Crystal, Symmetry, System, Theory, Remark, Result
gas-phase dissociative ionization e⁻ + GaMe2(GeH3) → GaMe(GeH3)⁺ + CH3 + 2 e⁻, -, -, PBE0-D3(BJ)//ωB97X-D3(BJ), not checked against measurements, 0 K thermochemical threshold energy 9.09 eV
Pt(111) with 0.9 F per nm² on its terrace, -, "etch step *PtF3 + *F → PtF4(g) (the Pt is an adatom, and takes F from the terrace), 1.07 nm² cell", rev-vdW-DF2//r2SCAN+rVV10, not checked against measurements; its electronic state is in doubt; the open-shell product is less sure, "max_(i<j) (E_j − E_i) along the reaction path, including desorption 2.62 eV"
amorphous InGaZnO4 of low density (4.75 g/cm³), -, "O atom (of a hydroxyl; neighbours Ga at 1.87 Å (which has 4 O), In at 2.21 Å (6 O); H at 0.964 Å; 0.96 Å from the defect) at interstitial H (charge +1; as a hydroxyl; nearest metals Ga at 2.4 Å, In at 2.7 Å, Ga at 3.3 Å, Zn at 3.5 Å and Ga at 3.7 Å)", LAK ΔSCF on r2SCAN geometries, "a learned potential made the glass; without the cell's charged background, about 0.2 eV higher per unit of positive charge", "O 1s chemical shift in binding energy, referenced to the average of all O sites in the defect-free film 2.44 eV"
diamond cubic silicon, Fd3̄m, "Al-vacancy complex (V_Si–Al_Si), charge -2, spin 1/2, about C2h symmetry, nucleus: Al with 6 Si at 2.70 to 2.74 Å, part of the defect, 2.73 Å from the atom with the most spin", DD-PBE0 on HSE06 geometries, -, e²qQ/h of ²⁷Al 2.05 MHz; Voronoi spin population of the atom 0.025 electrons